At the LAK on r2SCAN geometries level, Sb-doped MgZnO2 (Pmc2₁), 6.25% Sb_Zn, 1.3×10²¹ cm⁻³ (ordered-alloy crystal, periodically repeated neutral dopant, fixed undoped r2SCAN cell, mirror-only (m) site, no spin–orbit coupling) (remark: not checked against measurements; another form is close in energy, and other methods may prefer it) shows a VBM shift upon doping, with host-core alignment of -0.020 eV, a VBM spectral weight of 82 %, a proportion of the VBM wavefunction residing on Sb of 0.0 %, a CBM energy of the doped crystal relative to the pristine CBM, after alignment at the host cores of 0.347 eV, a Bloch spectral weight of the CB edge of 77 % and a Sb-projected weight of the conduction-band edge of 8.9 %.

According to TASK on r2SCAN geometries, Si3Ge (space group P-4m2) in which C replaces 1.04% of the Si atoms (3.8×10²⁰ cm⁻³) (ordered alloy, neutral dopant array, 4 Si nearest neighbours, unrelaxed cell (undoped r2SCAN lattice), site symmetry -42m, SOC off) (remark: not checked against measurements; another form is close in energy, and other methods may prefer it) has a VBM shift upon doping, with host-core alignment of -0.001 eV, a VBM spectral weight of 98 %, a proportion of the VBM wavefunction residing on C of 0.6 %, a CBM energy of the doped crystal relative to the pristine CBM, after alignment at the host cores of -0.022 eV, a Bloch spectral weight of the CB edge of 98 % and a C-projected weight of the conduction-band edge of 0.0 %.

At the DFT (r2SCAN) level, Cd-substituted BAs (F-43m, B-site dopant fraction 3.12%, dopant concentration 1.1×10²¹ cm⁻³) (periodic dopants in charge state q = 0, undoped lattice parameters from r2SCAN, w/o SOC) (remark: not checked against measurements) shows a VBM shift upon doping, with host-core alignment of 0.364 eV, a VBM spectral weight of 70 %, a proportion of the VBM wavefunction residing on Cd of 8.3 %, a CBM energy of the doped crystal relative to the pristine CBM, after alignment at the host cores of 0.066 eV, a Bloch spectral weight of the CB edge of 94 % and a Cd-projected weight of the conduction-band edge of 1.9 %.

At the TASK on r2SCAN geometries level, rutile GeO2:W (P42/mnm) with W_Ge on 6.25% of Ge sites, 2.2×10²¹ cm⁻³ (periodic neutral dopants, r2SCAN lattice of the undoped material, dopant site symmetry mmm, SOC not included) (remark: not checked against measurements; another form is close in energy, and other methods may prefer it) shows a VBM shift upon doping, with host-core alignment of -0.041 eV, a VBM spectral weight of 99 %, a proportion of the VBM wavefunction residing on W of 0.1 %, a minority-spin VBM minus majority-spin VBM of 0.006 eV, a CBM energy of the doped crystal relative to the pristine CBM, after alignment at the host cores of 0.249 eV and a Bloch spectral weight of the CB edge of 92 %.

According to LAK on r2SCAN geometries, Al-doped wurtzite CdS (P6₃mc) with Al on 1.39% of the Cd sites (2.8×10²⁰ cm⁻³) (non-SOC calculation, ordered array of charge-neutral dopants, undoped r2SCAN+rVV10 cell parameters) (remark: not checked against measurements) has a VBM shift upon doping, with host-core alignment of -0.027 eV, a VBM spectral weight of 97 %, a proportion of the VBM wavefunction residing on Al of 0.0 %, a CBM energy of the doped crystal relative to the pristine CBM, after alignment at the host cores of -0.030 eV, a Bloch spectral weight of the CB edge of 99 % and an Al-projected weight of the conduction-band edge of 0.6 %.

At the TASK on r2SCAN geometries level, heavily boron-doped GaN (P63mc, 2.78% of the gallium replaced, 1.2×10²¹ dopant atoms/cm³) (periodic dopants in charge state q = 0, undoped lattice parameters from r2SCAN, w/o SOC) (remark: not checked against measurements) shows a VBM shift upon doping, with host-core alignment of 0.021 eV, a VBM spectral weight of 96 %, a proportion of the VBM wavefunction residing on B of 0.1 %, a CBM energy of the doped crystal relative to the pristine CBM, after alignment at the host cores of -0.044 eV, a Bloch spectral weight of the CB edge of 98 % and a B-projected weight of the conduction-band edge of 0.9 %.

According to LAK on r2SCAN geometries, heavily sulfur-doped InN (P63mc, 6.25% of the nitrogen replaced, 2.0×10²¹ dopant atoms/cm³) (periodic dopants in charge state q = 0, undoped lattice parameters from r2SCAN, w/o SOC) (remark: not checked against measurements) has a VBM shift upon doping, with host-core alignment of -0.082 eV, a VBM spectral weight of 91 %, a proportion of the VBM wavefunction residing on S of 1.1 %, a CBM energy of the doped crystal relative to the pristine CBM, after alignment at the host cores of -0.040 eV, a Bloch spectral weight of the CB edge of 96 % and a S-projected weight of the conduction-band edge of 1.5 %.

According to TASK on r2SCAN geometries, GaP (F-43m) with Al replacing 3.12% of the Ga atoms (7.7×10²⁰ cm⁻³) (periodic dopants in charge state q = 0, undoped lattice parameters from r2SCAN, w/o SOC) (remark: not checked against measurements) has a VBM shift upon doping, with host-core alignment of -0.016 eV, a VBM spectral weight of 100 %, a proportion of the VBM wavefunction residing on Al of 0.4 %, a CBM energy of the doped crystal relative to the pristine CBM, after alignment at the host cores of -0.010 eV, a Bloch spectral weight of the CB edge of 99 % and an Al-projected weight of the conduction-band edge of 1.0 %.